- Ba₈Pt₅ [Amm2]: DFT (PBEsol) electronic density of states near the Fermi level (within about 0.4 eV) 0.592 states/eV per atom
- Mg₄Pd₃ [R3̄], neutral palladium antisite on the magnesium site (next to 7 Mg and 7 Pd), 28-atom host supercell: DFT-LDA electronic density of states near the Fermi level (within about 0.4 eV) 0.399 states/eV per atom
- TaV₂Ru [F4̄3m], (110)-oriented surface, 4.3 Å thick film: PET-OMat-S (machine-learned potential) γ_surf 2.40 J/m2
- YNb₂B₆ [P6/mmm], (101̄0)-oriented surface, 4.7 Å thick film: PBEsol+DMFT theoretical VBM–CBM gap 0.00 eV
- NbRh₂Cu [P4/mmm], copper-site lithium, 1-in-8 replacement: DFT (r2SCAN) substitution energy E_sub 0.10 eV
- La₃GaO [Pm3̄m], oxygen-site boron, 1-in-8 replacement: DFT (PBEsol) (remark: doubtful) substitution energy E_sub 7.28 eV
- Mn₂PdAu₃ [Cmmm], neutral vacancy on the gold sublattice (next to 4 Au, 6 Mn and 2 Pd), pure-element reservoirs, 36-atom supercell: r2SCAN+rVV10 (remark: doubtful: it includes the strain energy of another functional's geometry) formation enthalpy 1.48 eV
- Sr₂Ca₂In₂N [I4₁/amd], (110)-oriented surface, 9.1 Å thick film: hybrid DFT (HSE06) theoretical VBM–CBM gap 0.00 eV
- TlSbO₄ [Cmmm]: HSEsol theoretical VBM–CBM gap 1.09 eV
- Fe₃Ge₂ [R3̄m]: MACE-MPA-0 (machine-learned potential) C44 50.43 GPa, VRH Poisson's ratio 0.265, aggregate compressional wave velocity V_P 4.974 km s⁻¹, shear sound speed (polycrystalline) 2.812 km s⁻¹, Debye characteristic temperature from elastic data 390.4 K
- Ag₃Cu₂ [P4mm], copper-site platinum (site 4 of 4), 1-in-16 replacement: PET-OMAD-S (machine-learned potential) substitution energy E_sub -0.60 eV
- Cd₅SSe₄ [I4̄m2], (100)-oriented surface, 8.5 Å thick film: DFT (PBEsol) γ_surf 0.35 J/m2
- bismuth tetroxide [C2/c], (001)-oriented surface, 11.9 Å thick film: DFT (r2SCAN) γ_surf 1.28 J/m2
- NaBaAgSnSe₄ [I4̄]: r2SCAN+SOC formation enthalpy -1.10 eV per atom
- TaRhCu₄ [F4̄3m], rhodium-site iron, 1-in-4 replacement: hybrid DFT (HSE06) electronic density of states near the Fermi level (within about 0.4 eV) 0.324 states/eV per atom, near-E_F spin polarization -15.67 %, net magnetic moment of the simulation cell (spin only) 1.372 μ_B, largest on-site spin moment 3.117 μ_B
- Y₂SSeH₂ [P3̄m1], neutral vacancy on the hydrogen sublattice, 54-atom host supercell: SCAN+rVV10 net magnetic moment of the simulation cell (spin only) 1 μ_B, largest on-site spin moment 0.162 μ_B